Calculated properties

We ran PBE0-D3(BJ) on gaseous GeMe3(SMe) and found that its d_Ge-C (central atom-ligand bond) is 1.944 Å, its d_Ge-S (central atom-ligand bond) is 2.230 Å, its intrinsic atomic orbital partial charge on the central germanium is 0.95 e and its QTAIM charge on the central Ge is 1.58 e.
We ran ωB97X-D3(BJ) on gaseous GeMe2(OMe)2 (name: dimethoxydimethylgermane) and found that its Ge–C distance (center to ligand) is 1.933 Å, its Ge–O distance (center to ligand) is 1.783 Å, its carbon–germanium–carbon angle is 117 deg, its smallest carbon–germanium–oxygen angle is 105 deg, its largest carbon–germanium–oxygen bond angle is 112 deg and its oxygen–germanium–oxygen angle is 107 deg.
When gaseous GeMe2(SiH3)⁺ (singlet, cation of: dimethyl(silyl)germanium) is calculated with ωB97X-D3(BJ), the Ge–C distance (center to ligand) is 1.913 Å, the Ge-Si internuclear distance is 2.391 Å, the carbon–germanium–carbon angle is 115 deg, the smallest carbon–germanium–silicon angle is 121 deg and the largest carbon–germanium–silicon bond angle is 123 deg.
When gaseous GeMe(NH2)2⁻ (singlet, anion of: diamido(methyl)germanium) is calculated with ωB97X-D3(BJ), the Ge-C internuclear distance is 2.025 Å, the Ge–N distance (center to ligand) is 1.957 Å, the θ_C-Ge-N is 93 deg and the nitrogen–germanium–nitrogen angle is 103 deg.
When gaseous GeMe2Et⁻ (singlet, anion of: ethyldimethylgermanium) is calculated with ωB97X-D3(BJ), the Ge–C distance (center to ligand) is 2.042 Å and the carbon–germanium–carbon angle is 96 deg.
We ran ωB97X-D3(BJ) on gaseous GeMe(OH)⁻ (doublet, anion of: hydroxo(methyl)germanium) and found that its Ge-C internuclear distance is 2.032 Å, its Ge-O internuclear distance is 1.900 Å and its θ_C-Ge-O is 92 deg.
When gaseous GeMeI2⁺ (singlet, cation of: diiodo(methyl)germanium) is calculated with ωB97X-D3(BJ), the Ge-C internuclear distance is 1.916 Å, the Ge–I distance (center to ligand) is 2.389 Å, the smallest carbon–germanium–iodine angle is 120 deg, the largest carbon–germanium–iodine bond angle is 121 deg and the iodine–germanium–iodine angle is 118 deg.
When gaseous GeMeI3⁻ (doublet, anion of: triiodo(methyl)germane) is calculated with ωB97X-D3(BJ), the Ge-C internuclear distance is 1.972 Å, the shortest distance from the central germanium atom to a ligand iodine atom is 2.668 Å, the longest Ge(center)–I(ligand) distance is 2.685 Å, the θ_C-Ge-I is 98 deg, the minimum bond angle θ(I–Ge–I) is 117 deg and the largest I–Ge–I bond angle is 120 deg.
When gaseous GeEt4 (name: tetraethylgermane) is calculated with ωB97X-D3(BJ), the Ge–C distance (center to ligand) is 1.960 Å, the minimum bond angle θ(C–Ge–C) is 109 deg and the largest C–Ge–C bond angle is 110 deg.
When gaseous GeMeI⁺ (doublet, cation of: iodo(methyl)germanium) is calculated with ωB97X-D3(BJ), the Ge-C internuclear distance is 1.954 Å, the Ge-I internuclear distance is 2.396 Å and the θ_C-Ge-I is 118 deg.
We ran ωB97X-D3(BJ) on gaseous GeMe2Br⁺ (singlet, cation of: bromodimethylgermanium) and found that its Ge–C distance (center to ligand) is 1.908 Å, its Ge-Br internuclear distance is 2.208 Å, its θ_Br-Ge-C is 116 deg and its carbon–germanium–carbon angle is 128 deg.